{"compound": "CCl4 on the bare copper (111) surface", "system": "undissociated, 1.14 molecules/nm²", "method": "r2SCAN+rVV10", "remark": "at best metastable, as a reacted form is lower in r2SCAN+rVV10", "shortest Cl(adsorbate)-Cu(surface) bond length [angstrom]": 2.62, "largest change in carbon-chlorine bond length on adsorption [angstrom]": 0.030}